We ran GGA-PBE on tetragonal CrO6W (No. 123) and found that its magnetic moment per atom is 0.02 μB/atom.

We ran PET-OMat-S (machine-learned potential) on trigonal B3Ga2InN6 (No. 156) (remark: without LO-TO splitting) and found that its maximum zone-center phonon frequency (no LO-TO splitting) is 1210 cm^-1.